DFT results

With r²SCAN, we obtain for trigonal ordered LiCl0.5Br0.5 (P3m1) ((0001)-plane biaxial strain: +1%) a lowest optical phonon frequency at Γ (imaginary shown as negative) of 62.93 cm-1 and a one-third of the trace of the high-frequency dielectric tensor of 2.523.
With CHGNet 0.3.0 (machine-learned potential), we obtain for hexagonal CuIn2SnO6 (P-6m2) ((0001) in-plane biaxial strain of +1%, no out-of-plane cell relaxation) a strain energy of 2.517 meV/atom and a ⟨σ∥⟩ (tension positive) of 2.986 GPa.
Calculations on orthorhombic KVW2O8 (Imma) with PBE+U yield a magnetization M of 0.00 μ_B/atom.
With PET-OMat-S (machine-learned potential), we obtain for cubic Ta3Li (Pm-3n) a bulk modulus K of 132 GPa.
Calculations on monoclinic LaLuTaNbO8 (P2) ((010)-plane biaxial strain: -2%) with PBE0@PBE yield a theoretical lowest direct bandgap of 6.404 eV.
Calculations on rhombohedral CuAl (R-3m) with GGA-PBE yield a near-Fermi-level density of states (DOS, window half-width ≈ 0.2 eV) of 0.347 states/eV per atom.
Calculations on rhombohedral K4HgP2 (R-3m) with GGA-PBEsol (remark: doubtful) yield a one-third of the trace of the high-frequency dielectric tensor of 4.972 and an orientationally averaged refractive index in the long-wavelength limit of 2.230.
Calculations on Mg2CdZnO4 (C2/m) with PBE+D3(BJ) yield a theoretical bandgap energy of 1.87 eV.
Calculations on monoclinic ordered InSe0.5S0.5 (P2/m) with MACE-MPA-0+D3(BJ) (machine-learned potential) yield an energy relative to the ordered P21/m structure of -0.035 meV/atom.
Calculations on triclinic GeSc2Se2Te2 (P1) with PET-OMAD-S (machine-learned potential) yield a V/N of 25.5 A^3/atom.
Calculations on trigonal Al5GaP6 (P31m) ((0001)-plane biaxial strain: +1.6%) with GGA-PBE (remark: without LO-TO splitting) yield a highest Γ-point phonon frequency of 411 cm-1.
Calculations on L12 Pt3Ag (Pm-3m) with GGA-PBEsol yield a near-Fermi-level density of states (DOS, window half-width ≈ 0.2 eV) of 0.874 states/eV per atom, a Voigt–Reuss–Hill shear modulus of 74.86 GPa, a VRH Young's modulus of 203.5 GPa, a single-crystal elastic constant C11 of 307.3 GPa, a single-crystal elastic constant C12 of 208.3 GPa and a single-crystal elastic constant C44 of 98.84 GPa.